Simulation summary

KLaTa₂O₆ (space group Fm3̄m), Ca atom occupying a K lattice site, 1-in-4 replacement
functional: DFT-r2SCAN
a-axis lattice constant: 8.042 Å
average distance from the impurity site to the 12 nearest atoms: 2.777 Å
relative change in volume per atom: 0.019 %

InAlN₂ (space group R3m), neutral vacant N site (next to 4 In), calculated in a cell of 32 atoms
functional: DFT-r2SCAN
avg. 1NN radial relaxation around the defect (+ outward, − inward): -0.089 Å
max. displacement of host atoms: 0.126 Å

SrPt₅Sb (space group P1̄), neutral vacant Sr site (18-fold site), relative to the pure elements, supercell of 42 atoms
functional: DFT-HSE06
remark: doubtful: it includes the strain energy of another functional's geometry
formation energy E_f: 4.28 eV

Y₃ScAg₂ (space group P4/mmm), (101) facet, 13.6 Å thin film
functional: rMS-RPBEl
D(E) averaged from about 0.2 eV below to about 0.2 eV above EF: 1.127 states/eV per atom